{"formula": "CdTe (space group F-43m) doped with 9.0×10²⁰ cm⁻³ N occupying 6.25% of the Te sublattice", "case": "periodic array of neutral dopants, at the undoped r2SCAN+rVV10 lattice, no spin-orbit coupling", "xc": "LAK on r2SCAN geometries", "remark": "not checked against measurements", "ratio of doped to pristine band group velocity at the Fermi level, with supercell folding corrected for": 0.91, "spectral weight of the band crossing E_F after unfolding [%]": 90, "proportion of the band's wavefunction weight on N sites at E = E_F [%]": 3.5, "contribution of the replaced host atom to the band at the Fermi surface before doping [%]": 5.2}
{"formula": "SiH4 adsorbed on Si-terminated TaSi2(10-12) precovered with 7.9 CH3O per nm²", "case": "1.53 nm² cell", "xc": "optB88-vdW//rev-vdW-DF2", "remark": "the same calculation in rev-vdW-DF2 missed its lab check on clean surfaces; the surface itself rearranges; the layer rearranges into a lower form than its reference; an adsorbed state may be short-lived; it may split as it lands; the layer has a lower arrangement that the search missed; the search may have missed a lower arrangement of the layer; may include a further rebuilding of the surface; the clean surface was searched harder than the layer; it binds differently on the clean surface", "change in adsorption energy relative to the clean surface (positive = weaker binding) [eV]": 0.37}
{"formula": "Cu", "sg": "Fm-3m", "case": "unsupported (111) film with a thickness of 3.1 nm, made, 15 atomic layers, with 9 O atoms/nm² adsorbed in an ordered layer on the top face", "xc": "RPBE on rescaled r2SCAN geometries", "remark": "functionals differ widely on its moments", "DOS(E_F) normalised by the number of atoms in the conductor [states/(eV atom)]": 0.362}
{"formula": "Ti(CH3)2Cp2 adsorbed on N/Ti-terminated TiN(100)", "xc": "rev-vdW-DF2", "maximum Ti-C bond length within the adsorbate [Å]": 2.42, "length of the C–C bond in the adsorbed state [Å]": 1.42}
{"formula": "bare NiSi (010) substrate (Pnma axes, b < a, c)", "case": "C atom (in C2H6Pt; bonded to 3 H and Pt) of reacted Pt(MeCp)Me3 (split into C2H6Pt (on Ni and Si), C6H7 (on Ni and Si) and CH3 (on Si)), coverage 0.89 per nm²", "xc": "PBEsol ΔSCF on r2SCAN+rVV10 geometries", "remark": "its lab check passed, but had no case like this; the thin slab distorts; the surface is metastable, as it has a lower form; other products may be lower", "C 1s core-level binding energy relative to E_F (calibrated against one experimental peak) [eV]": 283.53}
{"formula": "α-AlF3(01-12) at its fivefold site", "case": "ligand transfer F* + HI → I* + HF, which hands I to a top Al atom (originally bonded to 5 F), 1.92 nm² cell", "xc": "HSE06-D3(BJ)//r2SCAN+rVV10", "remark": "r2SCAN+rVV10 missed its lab check on barriers; a lower path may exist; no saddle was found", "reaction barrier with respect to the adsorbed reactant [eV]": 1.18}
{"formula": "initially bare Mo(110), then modified (added Cl: 10.7 per nm²)", "case": "recoil ejection of Cl from the surface, kick along the outward normal to the Cl atom, which has 1 Cl-Mo bond to the surface and is outermost, 0.84 nm² cell at 0 K", "xc": "RPBE on r2SCAN geometries", "remark": "the same calculation in r2SCAN missed its lab check on differences between elements' cohesive energies", "energy required to fully detach neutral Cl without re-optimisation of any atomic positions [eV]": 2.81}
{"formula": "initially bare ZrN(100), after replacing 1.2 N per nm² by 3 Cl each", "case": "0.84 nm² cell", "xc": "r2SCAN+rVV10", "remark": "from a provisional projection", "initial-state average ICOHP of the back bonds to N left unbroken, for surface Zr that gains 1 added Cl neighbours [eV]": -3.70, "mean ICOHP of remaining zirconium–nitrogen back bonds after the modification at surface Zr attached to 1 added Cl [eV]": -3.62}
{"formula": "reaction RuCp2* → Ru(cyclo[CCHCHCHCH])(Cp)* + H* on Al-terminated RuAl(100) precovered with 14.9 Al per nm²", "case": "1.61 nm² cell", "xc": "RPBE//rev-vdW-DF2", "remark": "the layer is metastable; DFT didn't follow the whole path", "E_TS relative to the gas-phase reactant [eV]": 1.70}
{"formula": "clean Rh(111)", "case": "band of the skeletal bend at CH bonded to two C and Rh (mixed with the skeletal bend at Rh bonded to two C and 9 Rh; bend of CH bonded to two C and Rh; the highest in wavenumber of 3 such; one mode per cell) at the reacting site after the step RuCp2 → Ru(C5H5)* + C5H5*, 1.0 nm² cell", "xc": "r2SCAN+rVV10", "remark": "such values missed their lab check in r2SCAN+rVV10; the product may have lower forms", "harmonic vibrational wavenumber ν̃ [cm⁻¹]": 772, "harmonic band position after H → D exchange [cm⁻¹]": 719}
{"formula": "zinc-blende SiC", "case": "interstitial P atom (Pᵢ), charge +1, no free-carrier scattering", "xc": "PBEsol (partly with r2SCAN force constants) + T-matrix and Boltzmann transport", "remark": "the same calculation in r2SCAN missed its lab check on dopants that give free carriers; the defect's scattering is probably a little low; may not be converged in the phonon mesh; from a small supercell, whose images affect the defect strongly", "concentration of defects at which the phonon thermal conductivity at 300 K falls by 10% [cm^-3]": 2e+18, "concentration of defects at which the phonon thermal conductivity at 300 K falls by 50% [cm^-3]": 3.8e+19}
{"formula": "2H-AlN", "case": "Ag incorporated on the Al sublattice (Ag_Al), charge 0, spin 1, about C1 symmetry, nucleus: Al with 4 N at 1.87 to 1.89 Å, 1.87 Å from the atom with the most spin, the higher in axial coupling's size of 2 such", "xc": "HSE06", "remark": "the isotropic part lacks core polarization", "a_iso(²⁷Al) [MHz]": -10.4, "axial part b of the aluminum-27 hyperfine interaction (A∥ = A_iso + 2b) [MHz]": 0.50}
{"formula": "decomposition of surface-bound CH₃CH₂I to surface-bound CH₂CH₂I and H on Ru(0001) with 4.9 coadsorbed C₂H₅ per nm²", "case": "1.02 nm² cell", "xc": "RPBE//rev-vdW-DF2", "remark": "the layer has a lower arrangement that the search missed; the barrier may be too high, as the path starts above the reactants' lowest state; the search may have missed a lower arrangement of the layer; the reactant is unbound in this method, so this means little", "barrier height from the adsorbed reactant to the transition state [eV]": 1.56}
{"formula": "O diffusion along the coincidence interface of Ru(0001) with O-terminated α-quartz SiO2(0001)", "case": "matched at 13:4 surface cells, rotated by 13.9°, SiO2 strained by -0.9% and -0.9%", "xc": "RPBE", "remark": "the same calculation in r2SCAN missed its lab check; an idealized interface; some host atoms leave their sites in the lowest form; may depend on the cell's width", "energy barrier for interstitial oxygen migration parallel to [2-1-10] [eV]": 2.17, "energy barrier for interstitial oxygen migration parallel to [01-10] [eV]": 2.17}
{"formula": "Si(110), with one H on each top Si atom, then modified (added HF: 0.8 per nm²)", "case": "recoil ejection of H from the surface, kick along the outward normal to the H atom, which has 1 H-Si bond to the surface and lies 1.14 Å below the highest atom, 1.25 nm² cell at 0 K", "xc": "r2SCAN molecular dynamics", "remark": "this method missed its lab check on differences between elements' cohesive energies; from the kinematics of one elastic head-on hit from behind, so not a sputtering threshold", "binary-collision lower limit on the He ion energy needed for the threshold recoil [eV]": 6.07, "binary-collision lower limit on the Ne ion energy needed for the threshold recoil [eV]": 21.5, "binary-collision lower limit on the Ar ion energy needed for the threshold recoil [eV]": 40.6, "binary-collision lower limit on the Kr ion energy needed for the threshold recoil [eV]": 83.1, "binary-collision lower limit on the Xe ion energy needed for the threshold recoil [eV]": 129, "knock-on threshold (incident electron energy) [keV]": 1.79}
{"formula": "(001)-oriented polar orthorhombic HfO₂ (space group Pca2_1) between short-circuited (110)-oriented tungsten electrodes", "case": "8 cation planes thick, bcc W strained to fit the film, abrupt single-domain model, polarization counted from cubic fluorite, with 1 O removed for each outermost cation at its top interface, polarized toward the top interface", "xc": "r2SCAN+rVV10", "remark": "the same calculation in HSE06 missed its lab check", "φ_Bn at the interface where P points from the electrode into the film [eV]": 1.64, "n-type SBH (polarization into the interface) [eV]": 0.69, "Schottky barrier for holes Φ_Bp (P away from the contact) [eV]": 3.28, "hole SBH at the interface on the head side of the polarization vector [eV]": 4.23}
{"formula": "c-BN", "case": "Ni incorporated on the B sublattice (Ni_B), net spin 2 μB at charge -1 and 1 μB at charge -2", "xc": "HISS", "remark": "such barriers missed their lab check, and real ones can be far lower", "classical activation energy for electron capture at charge -1, from the CC diagram [eV]": 0.18, "electron capture barrier from Marcus theory (initial charge state -1) [eV]": 0.16}
{"formula": "HfZrO4", "sg": "Pc", "case": "Sb on Hf's site, polar orthorhombic phase, Hf and Zr in alternate (001) planes, charge 0, spin 1/2, about C1 symmetry, nucleus: Sb with 6 O at 2.02 to 2.33 Å, part of the defect and with the most spin", "xc": "r2SCAN on HSE06 geometries", "remark": "this charge is never the stable one", "e²qQ/h for ¹²¹Sb [MHz]": -83.5, "site spin magnetisation (Voronoi-cell integration) [electrons]": 0.327}
{"formula": "gas-phase dissociation AsH2(hmds) → AsH(hmds) + H", "case": "hmds: bis(trimethylsilyl)amido", "xc": "PBE0-D3(BJ)//ωB97X-D3(BJ)", "remark": "not checked against measurements", "D_0 [eV]": 2.74}
{"formula": "amorphous Ga-Zn-O with Ga:Zn = 1:2", "case": "Ga atom (neighbours O at 1.79, 1.85, 1.86 and 1.90 Å; nearest metal Ga at 2.77 Å), defect-free, quenched sample 6", "xc": "HSE06 ΔSCF on r2SCAN geometries", "remark": "not checked against measurements; a learned potential made the glass", "Ga 2p chemical shift in binding energy, referenced to the average of all Ga sites in the defect-free film [eV]": -0.20}
{"formula": "NH₃* → NH₂* + H* on Ir(111) with 2.5 Me-amd per nm²", "case": "1.61 nm² cell, Me-amd: N,N'-dimethylacetamidinate", "xc": "r2SCAN+rVV10//rev-vdW-DF2", "remark": "not checked against measurements", "ΔE of reaction with adsorbates at infinite separation [eV]": 0.11}
{"formula": "the reaction Co(CO)3(NO)* → Co(CO)2(NO)* + CO* on Co/Si-terminated CoSi(100) precovered with 4.3 I per nm²", "case": "1.17 nm² cell", "xc": "harmonic transition-state theory on r2SCAN+rVV10//rev-vdW-DF2", "remark": "the same calculation in rev-vdW-DF2 missed its lab check on clean surfaces' barriers; the barrier may be far too high, as the top wasn't joined to the reactant; any barrier to entering the layer is left out; no saddle, as the path falls straight to the products; the slab's lower magnetic state isn't used; may be too fast, as any rise to the separated fragments isn't counted", "log10 of the reactive sticking coefficient at 300 °C, neglecting site blocking by the layer": 0.0}
{"formula": "gas-phase ion-pair formation e⁻ + BMe2(OPh) → BMe2⁺ + OPh⁻ + e⁻", "xc": "PBE0-D3(BJ)//ωB97X-D3(BJ)", "remark": "not checked against measurements", "thermochemical onset at 0 K [eV]": 8.77}
{"formula": "gas-phase ion-pair formation e⁻ + GaMe3(OMe2) → GaMe3⁻ + Me2O⁺ + e⁻", "xc": "CCSD(T)//ωB97X-D3(BJ)", "remark": "not checked against measurements", "thermochemical onset at 0 K [eV]": 10.62}